Calculated properties

- CeMgSn [I4/mmm]: PET-OMat-S (machine-learned potential) (remark: without LO-TO splitting) highest optical phonon frequency at Γ 215 cm-1
- MgCd3Se4 [P3m1]: DD-r2SCANH calculated smallest valence-to-conduction band gap at the same k-point 2.409 eV
- ordered NaIn0.5Al0.5S2 [I-4]: PBEsol+D3(BJ) (remark: doubtful: it relaxed to a cell whose proportions differ from the given one's by over 8%) hole effective mass m_h* harmonically averaged over directions 0.676 mₑ
- ZrZnGa [C2/m]: SevenNet-0 (machine-learned potential) VRH shear modulus G 22.92 GPa, Hill-averaged Young's modulus 63.92 GPa, Hill-averaged Poisson ratio 0.394, aggregate compressional wave velocity V_P 4.283 km s⁻¹, transverse elastic wave velocity in the polycrystal 1.790 km s⁻¹, Debye temperature derived from elastic moduli 232.1 K
- Mo2Ru [P4/mmm]: PBEsol+DMFT calculated band gap 0.00 eV
- NbSi4W [P4/nmm]: HSE03 electronic DOS in a window of about ±0.4 eV centered on the Fermi energy 0.197 states/eV per atom
- MoRu3Si2 [P4/mmm]: rev-vdW-DF2 electronic DOS in a window of about ±0.2 eV centered on the Fermi energy 0.396 states/eV per atom
- RbCdBiBr3Cl3 [P1]: DFT (PBEsol) static dielectric constant κ 8.9
- Au2MgSn [Fm-3m]: DFT (PBEsol) electronic DOS in a window of about ±0.2 eV centered on the Fermi energy 0.283 states/eV per atom, average electron speed at the Fermi level 11.15 10⁵ m/s, C11 93.68 GPa, C12 94.16 GPa, C44 12.76 GPa, intraband plasma frequency ω_p (isotropic average) 6.790 eV
- ordered Cd0.8Hg0.2S0.2Se0.8 [R3m], -0.8% biaxial strain in the (0001) plane: Stillinger-Weber (force field) elastic strain energy 1.237 meV per atom, average in-plane stress (σ_xx + σ_yy)/2 (tensile > 0) -0.920 GPa
- KNa5O2S [Cm]: DFT (r2SCAN) VRH shear modulus G 13.54 GPa, Hill-averaged Young's modulus 34.82 GPa, highest phonon frequency at q = 0 for the cell used in the calculation 401.5 cm-1, mixing energy relative to K6O2S and Na6O2S in the P-31m structure -4.113 meV per atom, Hill-averaged Poisson ratio 0.286, aggregate compressional wave velocity V_P 4.909 km s⁻¹
- KInCl4 [I41/a]: PET-MAD-S 1.6 (machine-learned potential) C44 6.54 GPa, highest phonon frequency at q = 0 for the cell used in the calculation 316.6 cm-1, Hill-averaged Poisson ratio 0.306, aggregate compressional wave velocity V_P 2.940 km s⁻¹, transverse elastic wave velocity in the polycrystal 1.553 km s⁻¹, Debye temperature derived from elastic moduli 166.0 K